Task: estimate the HSE06 result for a v_Cd center in HgCdO2 (space group C2/m, No. 12) (remark: further charges may be stable; The perfect crystal gains by a distortion that a defect or a carrier set off in the larger supercell, so it is probably unstable at 0 K, and these numbers are for the undistorted form).
Answer: transition level above valence band (+2/0) 0.42 eV, transition level below conduction band (+2/0) 1.57 eV, transition level above valence band (0/-2) 0.81 eV and transition level below conduction band (0/-2) 1.18 eV

Q: What does HSE06 give for S vacancy in Ba2BiInS5 (space group Cmc21) (site 4a at 0 0.5 0.91) (remark: further charges may be stable)?
A: The transition level above valence band (+2/0) is 1.20 eV and the transition level below conduction band (+2/0) is 1.07 eV.

Task: estimate the r2SCAN with HSE06 band edges result for a Nd_Ti center in Ruddlesden–Popper Nd2Ti2O5S2 (remark: 4f levels left out).
Answer: transition level above valence band (0/-1) 0.00 eV and transition level below conduction band (0/-1) 2.03 eV

Q: What does r²SCAN give for C on Si's site next to C on Si's site in 3C-SiC (space group F-43m)?
A: The transition level above valence band (+2/+1) is -0.18 eV and the transition level above valence band (+1/0) is 0.00 eV.